Computed values

| Compound | Symmetry | System | Theory | Theoretical E_gap [eV] | experiment |
|---|---|---|---|---|---|
| (110)-oriented Co3Pt5 surface | P4/mmm | t_film = 7.6 Å | HSE06 | 0.00 | - |
| ZrNbSn2Te4Se4 | Pm | - | r2SCAN+D3(BJ) | 0.00 | - |
| TaAu2Cu | - | (110) film, about 8 Å thick | HSE06 | 0.00 | - |
| Mg2Hg2Se3S | Pm | - | RS-DDH | 1.45 | - |
| GaAl4PAs4 | Cm | - | r²SCAN | 1.77 | - |
| matlockite-type BaFI | P4/nmm | (100) surface, 13.8 Å film | HSE06@PBE | 4.58 | - |
| RhBi2 | P21/c | (010) surface, 3.4 Å film | HSE06 | 0.00 | bulk RhBi2 (phase not stated): band gap = 0 eV (a metal, no gap) |
| ZrSnSe4 | Cmc21 | two-dimensional structure, number of layers: 2 | GLLB-SC | 1.29 | - |